zircon-type ZrSiO4, Ta at an interstitial site / HSE06 hybrid DFT (remark: this charge state isn't settled) / nearest-neighbor Ta-O distance (charge state +5) 1.81 Å / nearest-neighbor Ta-O distance (charge state +4) 1.95 Å / nearest-neighbor Ta-O distance (charge state +3) 2.01 Å / nearest-neighbor Ta-O distance (charge state +2) 2.07 Å / nearest-neighbor Ta-O distance (charge state +1) 2.12 Å / nearest-neighbor Ta-O distance (charge state 0) 2.16 Å
rhombohedral perovskite lanthanum aluminum oxide, Ta substitutional on La / r2SCAN meta-GGA / nearest-neighbor Ta-O distance (charge state +2) 2.02 Å / displacement of Ta from the lattice site in charge state +2 0.57 Å / nearest-neighbor Ta-O distance (charge state +1) 2.07 Å / displacement of Ta from the lattice site in charge state +1 0.81 Å / nearest-neighbor Ta-O distance (charge state 0) 2.10 Å / displacement of Ta from the lattice site in charge state 0 0.79 Å
alpha-beryllium monoxide, Ta substitutional on Be / r2SCAN meta-GGA / nearest-neighbor Ta-O distance (charge state -2) 1.99 Å / displacement of Ta from the lattice site in charge state -2 0.61 Å / displacement of Ta from the lattice site in charge state -3 0.48 Å